## Mg4SnO5 [C2]
r²SCAN+rVV10 results
atomic volume: 11 Å3/atom

## YB3O6 [I-42d]
r²SCAN+rVV10 results
formation energy: -3.0 eV per atom

## Fe3B5 [P21/m]
r²SCAN results
atomic volume: 8 Å3/atom

## BiPd2ZrS6 [P21/c]
r²SCAN+rVV10 results
mass density: 5.68 g/cc
signed distance to the hull of all other phases (positive above): 65 meV atom⁻¹
cohesive energy Ec: 4.38 eV per atom

## HfO2 [P321]
r²SCAN results
theoretical electronic band gap: 4.9 eV
lab value: HfO2 (phase not stated): band gap = 6.0 eV (gate oxide)

## Be2Sc2CO3 [P21]
r²SCAN results
shear modulus of elasticity: 101 GPa
modulus of elasticity in tension: 245 GPa

## LiIn4GeBi3 (111) surface [P-43m]
r²SCAN+rVV10 results
surface energy per unit area: 0.6 J/m²

## CaMgMnN2 [P-3m1]
HSE results
theoretical minimum direct band gap: 1.48 eV
mass density: 3.75 g/cc
signed distance to the hull of all other phases (positive above): -20 meV atom⁻¹

## SrCaVWO6 (112) surface [P-1]
r²SCAN results
surface energy per unit area: 1.4 J/m²

## SrLaAlTiO6 [R3]
HSE results
theoretical minimum direct band gap: 4.67 eV
theoretical Eg (with SOC): 4.61 eV

## HfPtSi [Pnma]
r²SCAN results
formation energy: -1.2 eV per atom

## BaCoGaN2 [P21/c]
r²SCAN results
largest local moment: 1.73 Bohr magnetons
magnetization: 0.30 T
energy gain of the FM state over the most stable alternative spin configuration: 3 meV per magnetic atom

## Fe4Rh3Pd [Im-3m]
r²SCAN results
atomic volume: 14 Å3/atom

## ScO2 [P42/nmc]
r²SCAN results
cohesive energy Ec: 6.11 eV per atom

## ZnHfRuO6 [P321]
r²SCAN results
remark: the magnetic order is undecided
largest local moment: 1.07 Bohr magnetons
magnetization: 0.23 T
modulus of the electron spin polarization P(EF): 100 %
energy gain of the FM state over the most stable alternative spin configuration: 1 meV per magnetic atom

## WNi3P4 [Pca21]
r²SCAN+rVV10 results
mass density: 7.81 g/cc
signed distance to the hull of all other phases (positive above): 66 meV atom⁻¹
cohesive energy Ec: 5.11 eV per atom
electronic density of states at the Fermi level N(EF): 0.33 per eV per atom